Compound & Space group & Method & Result & measured \\
\hline
triclinic C19 Os5 Sc15 & P-1, No. 2 & r2SCAN+rVV10 & density 6.72 g/cm³; energy above competing phases 27 meV/atom; cohesive energy 7.03 eV/atom; states at Fermi level 0.23 per eV per atom & - \\
monoclinic Ge1 N4 Si1 Zn2 & P21, No. 4 & DFT (r2SCAN) & density 5.53 g/cm³; energy above competing phases 6 meV/atom; cohesive energy 4.48 eV/atom & - \\
tetragonal Al14 Ge1 Ta2 Zn3 & P4/nmm, No. 129 & DFT (r2SCAN) & density 5.32 g/cm³; energy above competing phases 73 meV/atom; cohesive energy 3.80 eV/atom; states at Fermi level 0.27 per eV per atom & - \\
HgS & Pnma & r2SCAN+rVV10 & density 7.93 g/cm³; energy above competing phases 25 meV/atom; cohesive energy 2.13 eV/atom & HgS (phase not stated): density 8.1 g/cm³, cohesive energy 2.03 eV per atom (heats of formation) \\
Cs2HgPdF6 & Fm-3m & DFT (r2SCAN) & density 6.34 g/cm³; energy above competing phases 10 meV/atom; cohesive energy 3.28 eV/atom & - \\
cubic Au1 Cl6 Ge2 Li1 & Pa-3, No. 205 & DFT (r2SCAN) & density 3.60 g/cm³; energy above competing phases 18 meV/atom; cohesive energy 3.14 eV/atom & - \\
Cs4BiFeO6 & Pmmn & r2SCAN+U & density 5.82 g/cm³; energy above competing phases 33 meV/atom & - \\
orthorhombic ordered Ga0.2Al0.8As & Cmc21, No. 36 & r2SCAN+rVV10 & density 4.04 g/cm³; energy above competing phases 9 meV/atom; cohesive energy 3.90 eV/atom & - \\